First-principles data

- monoclinic RbTaO₃ (space group C2/m, no. 12), H interstitial (Hᵢ): r2SCAN with HSE06 band edges (1+/1−) CTL above the VBM 3.95 eV, (1+/1−) CTL below the CBM 1.19 eV